r2SCAN meta-GGA run on Ta2Fe3Si (space group P63/mmc, no. 194) finished: ρ = 11.71 g/cm^3, ΔE vs. competing phases = -61 meV/atom, cohesive energy of the solid = 6.14 eV/atom, N(EF) = 0.98 per eV per atom
r2SCAN meta-GGA run on BaNiAs2 (space group Pmma, no. 51) finished: ρ = 5.48 g/cm^3, ΔE vs. competing phases = 72 meV/atom, cohesive energy of the solid = 3.88 eV/atom
r2SCAN meta-GGA run on NaSr2RhO6 (space group P21, no. 4) finished: ρ = 4.84 g/cm^3, cohesive energy of the solid = 4.50 eV/atom
r²SCAN+rVV10 run on RbCa(OH)3 (space group R3c) finished: ρ = 2.94 g/cm^3, ΔE vs. competing phases = 24 meV/atom, cohesive energy of the solid = 4.13 eV/atom